Computed values

When a surface Hf atom (bonded to 6 O, and to O of the adsorbate; 2.0 Å below the adsorbate-free surface's top heavy atom) beside intact adsorbed EtOH on hydroxylated monoclinic HfO2(-111), with 2.3 terminal OH, 2.3 bridging OH and 2.3 H2O per nm² (coverage 0.76 per nm²) is calculated with r²SCAN ΔSCF on r²SCAN+rVV10 geometries (remark: its lab check passed, but had no case like this; less sure for a transition metal in a compound), the Hf 4f7/2 relative binding energy (substrate line set to zero) is 0.26 eV, the initial-state contribution to the Hf 4f7/2 core-level shift relative to the substrate peak is 0.14 eV and the Hf 4f7/2 final-state shift vs. the substrate line is 0.12 eV.